Computed values

RPBE + transition-state theory with r2SCAN vibrations gives Zr2Si [I4/mcm] (0.2 at.% excess Si) (remark: the same calculation in r2SCAN missed its lab check on diffusion in compounds; a lower path may exist) an Ea(Zr, ∥ c, 300 °C) for net transport, non-tracer of 3.61 eV, a base-10 logarithm of the net-transport diffusion coefficient of zirconium along [001], as distinct from its tracer value, in cm²/s at 100 °C of -52.8, a base-10 logarithm of the net-transport diffusion coefficient of zirconium along [001], as distinct from its tracer value, in cm²/s at 300 °C of -35.7 and a base-10 logarithm of the net-transport diffusion coefficient of zirconium along [001], as distinct from its tracer value, in cm²/s at 400 °C of -31.0.
RPBE + transition-state theory with r2SCAN vibrations gives Zr3Al [Pm-3m] (0.2 at.% excess Al) (remark: the same calculation in r2SCAN missed its lab check on diffusion in compounds; leaves out a mechanism that could be faster; a lower path may exist) an Ea of the net-transport (non-tracer) diffusivity of Zr at 300 °C of 2.75 eV, a log₁₀(D / cm² s⁻¹) for net Zr transport at 100 °C (non-tracer) of -38.5, a log₁₀(D / cm² s⁻¹) for net Zr transport at 300 °C (non-tracer) of -25.6 and a log₁₀(D / cm² s⁻¹) for net Zr transport at 400 °C (non-tracer) of -22.1.
RPBE + transition-state theory with r2SCAN vibrations gives Al3Zr [I4/mmm] (stoichiometric crystal, D023 structure) (remark: the same calculation in r2SCAN missed its lab check on diffusion in compounds; may not be converged with the cell's size; a lower path may exist) an Ea(Zr, ∥ c, 300 °C) for net transport, non-tracer of 4.88 eV, a base-10 logarithm of the net-transport diffusion coefficient of zirconium along [001], as distinct from its tracer value, in cm²/s at 100 °C of -65.3, a base-10 logarithm of the net-transport diffusion coefficient of zirconium along [001], as distinct from its tracer value, in cm²/s at 300 °C of -42.3 and a base-10 logarithm of the net-transport diffusion coefficient of zirconium along [001], as distinct from its tracer value, in cm²/s at 400 °C of -35.9.
PBEsol + transition-state theory with r2SCAN vibrations predicts that ZrAl [Cmcm] (0.2 at.% excess Zr) (remark: the same calculation in r2SCAN missed its lab check on diffusion in compounds; a lower path may exist) has an Ea(Zr, ∥ c, 300 °C) for net transport, non-tracer of 2.07 eV, a base-10 logarithm of the net-transport diffusion coefficient of zirconium along [001], as distinct from its tracer value, in cm²/s at 100 °C of -33.8, a base-10 logarithm of the net-transport diffusion coefficient of zirconium along [001], as distinct from its tracer value, in cm²/s at 300 °C of -24.0 and a base-10 logarithm of the net-transport diffusion coefficient of zirconium along [001], as distinct from its tracer value, in cm²/s at 400 °C of -21.3.